| Formula | Space group | Functional | Result |
|---|---|---|---|
| CsSc9Se12 | P31m | r²SCAN | incompressibility 32 GPa |
| La2NiSi | Amm2 | r²SCAN | average surface energy of the equilibrium crystal shape 0.92 J m⁻²; Wulff area ratio A_{hkl}/A_total for the dominant form 27 %; flatness of the minimum-surface-energy crystal shape 1.24; equilibrium crystal shape (ECS) elongation 1.02; sphericity Ψ of the equilibrium particle shape 0.92; 5 nm particle formation energy -0.389 eV/atom |